Within r2SCAN+U, trirutile-type lithium hexafluoromolybdate(IV) (P42/mnm) is found to have an E_f of -2.98 eV/atom. Sn2O3 (R-3) was studied in HSE06 hybrid DFT, where its E_f equals -1.47 eV/atom. CoAs2O6 (P-31m) was studied in HSE06 hybrid DFT, where its E_f equals -1.34 eV/atom. Within r2SCAN meta-GGA, Co2FeY2 (Cmce) is found to have an E_f of -0.06 eV/atom. NiDy3Si2 (Pnma) was studied in r2SCAN meta-GGA, where its E_f equals -0.82 eV/atom. Within r2SCAN meta-GGA, Zr2BaF10 (C2/c) is found to have an E_f of -4.11 eV/atom. cubic lithium bismuthide (Fm-3m) was studied in r2SCAN meta-GGA, where its E_f equals -0.63 eV/atom. Measurements on it find a formation enthalpy of -224 kJ/mol, or -0.581 eV/atom (BiF3 type (D0_3), 298 K). HgMoO4 (I41/a) was studied in r2SCAN meta-GGA, where its E_f equals -1.54 eV/atom. Cd3O2S (Cc) was studied in HSE06 hybrid DFT, where its E_f equals -0.90 eV/atom. AlZn2CuTe4 (I-42m) was studied in r2SCAN meta-GGA, where its E_f equals -0.50 eV/atom. Within r2SCAN+rVV10, half-Heusler RhZrSb is found to have an E_f of -1.13 eV/atom. TiCa2SiO6 (Fm-3m) was studied in r2SCAN meta-GGA, where its E_f equals -3.28 eV/atom. Within r2SCAN meta-GGA, ZrNbP (Pnma) is found to have an E_f of -1.20 eV/atom. Within r2SCAN+rVV10, InBiTe (P21/m) is found to have an E_f of -0.30 eV/atom. Within r2SCAN meta-GGA, VFeCo4Ga2 (R-3m) is found to have an E_f of -0.28 eV/atom. Within SCAN, MgO (magnesium oxide) (Fm-3m) is found to have an E_f of -3.03 eV/atom. As measured, MgO (Fm-3m) has a formation enthalpy of -601.6 kJ/mol. Within r2SCAN meta-GGA, SrCa(CO3)2 (Pmc21) is found to have an E_f of -2.44 eV/atom. NaLiFe2Sn4O12 (C2) was studied in r2SCAN+U, where its E_f equals -1.78 eV/atom. Within r2SCAN meta-GGA, GaCa3N (Pm-3m) is found to have an E_f of -0.71 eV/atom. NbO (Pm-3m) was studied in r2SCAN meta-GGA, where its E_f equals -2.22 eV/atom. In experiments on it, the formation enthalpy is -406 kJ/mol (298 K). Within r2SCAN+rVV10, Sc2CsCl7 (P21/m) is found to have an E_f of -2.51 eV/atom. Pt4Mn (I4/m) was studied in r2SCAN meta-GGA, where its E_f equals -0.35 eV/atom. Within r2SCAN meta-GGA, MnCrZr (Pm) is found to have an E_f of -0.03 eV/atom. BaNb2O11P2 (R-3m) was studied in r2SCAN meta-GGA, where its E_f equals -2.85 eV/atom.